First-principles data

| Crystal | Symmetry | System | Functional | Remark | Maximum zone-center phonon frequency (no LO-TO splitting) [cm⁻¹] |
|---|---|---|---|---|---|
| ZrMo2O8 | Pmn21 | +2% uniaxial strain along [001], other dimensions held | r2SCAN meta-GGA | without LO-TO splitting | 1012 |